Calculated properties

normal spinel Al₂MgO₄, -2% biaxial strain in the (110) plane
functional: r²SCAN
lowest ω_opt(Γ) (< 0 if imaginary): 265.3 1/cm
average lattice thermal conductivity at 300 K: 43.59 W/m-K
directionally averaged lattice thermal conductivity at 300 K without isotope scattering: 44.19 W/m-K
expt.: unstrained Al2MgO4 (spinel, Fd-3m): thermal conductivity = 14.6 W/(m K) (300 K)

tetragonal Pd₂ScYMg (I-4m2)
functional: HSE06
lowest ω_opt(Γ) (< 0 if imaginary): 71.17 1/cm

orthorhombic RbTe (Pbam)
functional: GGA-PBEsol
lowest ω_opt(Γ) (< 0 if imaginary): 18.16 1/cm

Cs2Pd2PtSe4 (Fmmm), -1.5% biaxial strain in the (010) plane
functional: GGA-PBEsol
lowest ω_opt(Γ) (< 0 if imaginary): 44.01 1/cm